According to r2SCAN, the zinc aluminum chromium sulfide ZnAlCrS4 (Imma) has a net magnetic moment of 0.00 μB/atom.
At the r2SCAN+U level, Cs1 O8 P2 Pu1 (P-3) shows a net magnetic moment of 0.25 μB/atom.
According to r2SCAN+rVV10, Cs4CeY3Se8 (R-3m) has a net magnetic moment of 0.06 μB/atom.
At the r2SCAN level, the Mo-Rh-Al compound MoRh2Al8 (Immm) shows a net magnetic moment of 0.05 μB/atom.
At the r2SCAN+rVV10 level, Na2PuCl5 (Cmcm) shows a net magnetic moment of 0.62 μB/atom.
At the r2SCAN level, the yttrium ruthenium nitride Y3RuN (Cmcm) shows a net magnetic moment of 0.07 μB/atom.
At the r2SCAN level, the copper manganese sulfide Cu3Mn3S8 (R-3m) shows a net magnetic moment of 0.58 μB/atom.
According to r2SCAN+rVV10, C7H5MnNO5 (P2_1/c) has a net magnetic moment of 0.00 μB/atom.
At the r2SCAN level, the cesium actinium plutonium oxide Cs2AcPu2O7 (P1) shows a net magnetic moment of 0.00 μB/atom.
According to r2SCAN+U, As1 Ca1 Mn1 O5 (P2_12_12_1) has a net magnetic moment of 0.50 μB/atom.
According to r2SCAN, the Sc-Rh-Pt compound Sc2RhPt9 (P4/mmm) has a net magnetic moment of 0.21 μB/atom.
At the r2SCAN level, the nickel rhodium silicide NiRh4Si2 (R-3m) shows a net magnetic moment of 0.20 μB/atom.
At the r2SCAN+rVV10 level, the cesium lithium europium iodide Cs2LiEuI6 (Fm-3m) shows a net magnetic moment of 0.60 μB/atom.
According to r2SCAN+U, the cobalt rhodium oxide Co3Rh4O12 (Im-3) has a net magnetic moment of 0.05 μB/atom.
At the r2SCAN+U level, Mn2SiO4 (manganese orthosilicate) (Pnma) shows a net magnetic moment of 0.00 μB/atom.
At the r2SCAN level, As1 Co6 Mg1 P3 (Amm2) shows a net magnetic moment of 0.21 μB/atom.
At the r2SCAN level, Li2AgPtCl8 (P-1) shows a net magnetic moment of 0.00 μB/atom.
According to r2SCAN, C15 EuIr2 has a net magnetic moment of 2.06 μB/atom.
At the r2SCAN+rVV10 level, the cesium iron selenide Cs9Fe2Se7 (P2_13) shows a net magnetic moment of 0.00 μB/atom.
According to r2SCAN, the Ni-Pd-Cu compound NiPdCu (I4mm) has a net magnetic moment of 0.31 μB/atom.
At the r2SCAN+U level, Pb2CeCrO6 (P21/c) shows a net magnetic moment of 0.20 μB/atom.
According to r2SCAN+rVV10, K2MnSe3 (C2/c) has a net magnetic moment of 0.50 μB/atom.
At the r2SCAN level, Y5Zn2Al (I4/mcm) shows a net magnetic moment of 0.11 μB/atom.
At the r2SCAN level, YNi5P2 (Immm) shows a net magnetic moment of 0.10 μB/atom.